compound  case  method  remark  precursor-state adsorption energy before reaction (negative = bound) [eV]  energy of the product relative to the separated reactants [eV]
H-terminated Si(110) except at the reaction site  reaction GeH3CH3(g) → GeH2CH3* + H* (dissociative adsorption) at two bonded surface atoms (bare Si and bare Si), 1.25 nm² cell  HSE06-D3(BJ)//r²SCAN+rVV10 with a CCSD(T) cluster correction  not checked against measurements  -0.52  -2.49